## 4H-silicon carbide [P63mc, No. 186], Si(C)-H(i) complex, in its lowest form at each charge
DD-r2SCAN results
remark: not checked against measurements
relaxation volume (charge +1, Fermi level at the valence band top): 15.8 Å³
relaxation volume (charge +1, Fermi level at the conduction band bottom): 16.3 Å³
slope of the formation energy with tensile biaxial strain in the (001) plane (charge +1, Fermi level at the valence band top): -439 meV/%
slope of the formation energy with tensile strain under uniaxial stress along [100] (charge +1, Fermi level at the valence band top, minimum over orientations): -178 meV/%
slope of the formation energy with tensile strain under uniaxial stress along [100] (charge +1, Fermi level at the valence band top, maximum over orientations): -174 meV/%